DFT results

| formula | system | functional | remark | result |
|---|---|---|---|---|
| subsurface interstitial N under the Al-terminated NiAl(100) surface | the most weakly bound atom of an adsorbed layer of 4.5 N atoms/nm² (3 per cell), with the others left on the surface, most stable site 2.15 to 4.3 Å deep | RPBE on rescaled rev-vdW-DF2 geometries | the same calculation in rev-vdW-DF2 missed its lab check on pure metals | ΔE relative to on-surface N 2.43 eV |
| hydroxylated monoclinic HfO2(-111), with 2.3 terminal OH and 2.3 bridging OH per nm² | band of the symmetric Hf-O stretch of OH bonded to two Hf (mixed with the symmetric Hf-O stretch of O bonded to two Hf; 3 modes per cell) at the reacting site before the step (O)2HfCl2* + H2O → (O)2HfCl(OH)* + HCl (earlier: HfCl4 binds at O-H and loses Cl as HCl, then the grafted group loses Cl as HCl to another O-H), 1.3 nm² cell | r2SCAN+rVV10 | less sure, as it couples to atoms that were held | proportion of the band due to the named motion 66 % |